Computed values

Ca2Pd6P3 (No. 189), (10-10) slab by the study of adsorption in HSE06+D4 (starting from r²SCAN's structures) → adsorption energy of OH by HSE06+D4 -1.24 eV, adsorption energy of O by HSE06+D4 -1.08 eV, adsorption energy of O less that of OH by HSE06+D4 0.17 eV
NaTa3O8 (No. 72), (011) slab by the study of adsorption in HSE06+D4 (starting from r²SCAN's structures) → adsorption energy of OH by HSE06+D4 1.54 eV
MgZrMo3O12 (No. 33), (010) slab by the study of adsorption in HSE06+D4 (starting from r²SCAN's structures) → adsorption energy of OH by HSE06+D4 1.39 eV
jagüéite (Cu2Pd3Se4), (12-1) slab by the study of adsorption in HSE06+D4 (starting from r²SCAN's structures) → adsorption energy of OH by HSE06+D4 0.06 eV, adsorption energy of O by HSE06+D4 1.96 eV, adsorption energy of O less that of OH by HSE06+D4 1.90 eV